zinc-blende AlAs (F-43m), at 4.5 GPa by GW (G₀W₀@PBE) => calculated band gap 1.95 eV; vs measured: AlAs (zincblende, F-43m) at ambient pressure: band gap 2.15 eV (298 K)
Si5CGe4 (I-4m2, no. 119) by HSE06 hybrid DFT => atomic volume 18.7 Å³ per atom
TaNbPt2Pd8 (C2/m), +4.5% uniaxial strain along [100], other dimensions held by HSEsol+SOC => calculated band gap 0.00 eV
hexagonal close-packed argon, at 2 GPa by HSE06+D3 => lowest zone-centre optic mode frequency (negative when imaginary) 44.08 cm⁻¹
LaBiO2Te (I4mm, no. 107) by HSE06 hybrid DFT => calculated smallest direct gap 1.794 eV
YZn3Al4 (P4/mmm, no. 123) by DFT (PBEsol) => ρ(300 K) 11.7 μΩ-cm
Ta10NiIr (P-1, no. 2) by PET-OMat-S (machine-learned potential) => atomic volume 17.3 Å³ per atom
NaHSe (P21/m) by AM05 => E_f -0.64 eV atom⁻¹; vs measured: NaHSe (II, R-3m): formation enthalpy -27.8 kcal/mol
MgZn7S8 (P3m1, no. 156) by DFT (PBEsol) => Debye temperature from elastic constants 347.3 K
Au2SiS3 (Cc, no. 9) by PBEsol+D3(BJ) => m_e* 0.39 m0
MgYPdRh (F-43m, no. 216) by PET-OMAD-S (machine-learned potential) => K_0 106 GPa
Ba2AlVO6 (Fm-3m, no. 225) by AM05 => m_e* 1.27 m0
HfAgZn4 (P4/mmm) by r2SCAN meta-GGA => unit-cell parameter a 3.027 Å, c-axis length 10.26 Å, crystallographic density D_x 9.675 g cm⁻³, mean nearest-neighbour distance 2.678 Å
Mg3CdO4 (Pmmm, no. 47) by r2SCAN+D3(BJ) => lowest zone-centre optic mode frequency (negative when imaginary) 125.1 cm⁻¹, one-third of the trace of the high-frequency dielectric tensor 3.553, directionally averaged long-wavelength refractive index 1.885
KTlInTaSe4 (I222, no. 23) by N12 => polycrystalline shear wave velocity 1.176 km/s, Debye temperature from elastic constants 124.5 K
Sr3Ta2O8 (R-3m) by HSEsol => calculated smallest direct gap 5.606 eV
ZrWFe2 (P4/mmm, no. 123) by HSE06 hybrid DFT (remark: doubtful) => E_f 0.24 eV atom⁻¹
TaNb2HfN4 (Pmm2, no. 25) by r2SCAN meta-GGA => E_f -1.36 eV atom⁻¹
TeSe2 (C2, no. 5) by r2SCAN+D3(BJ) (remark: doubtful: two programs disagree under rev-vdW-DF2) => unit-cell parameter a 7.640 Å
LuHfSbO6 (P312, no. 149) by SevenNet-0 (machine-learned potential) => atomic volume 13.0 Å³ per atom
B4 zinc oxide, +3% shear strain between [1-100] and [11-20] by HSE06 hybrid DFT => calculated smallest direct gap 2.471 eV, strain energy 1.536 meV atom⁻¹, shear stress 1.376 GPa; vs measured: unstrained ZnO (wurtzite, P63mc): band gap 3.2 eV
Pd2AgZn (Fm-3m, no. 225), at 8 GPa by r2SCAN meta-GGA => atomic volume 14.3 Å³ per atom
Mn2RhB2 (Cmmm), +3% shear strain between [010] and [001] by r2SCAN-L => DOS near E_F (about ±0.2 eV) 0.468 states/eV per atom, spin polarisation near the Fermi level -6.12 %, largest atomic spin magnetic moment 2.868 μB
Sb4O2S2TeSe (Cm, no. 8), +1% uniaxial strain along [010] by PET-OMat-S+D3(BJ) (machine-learned potential) => lowest zone-centre optic mode frequency (negative when imaginary) 36.69 cm⁻¹